crystal; symmetry; theory; net magnetic moment μ [Bohr magnetons per atom]
1T-PtSe2; P-3m1; DFT (PBEsol); 0.00
barium calcium rhenium nitride (BaCaRe2N4); P4/mmm; r2SCAN meta-GGA; 0.00